Simulation summary

compound  space group  method  calculated electronic band gap [eV]  measured
beta-gallium sesquioxide  C2/m  TM  2.45  band gap = 4.8 eV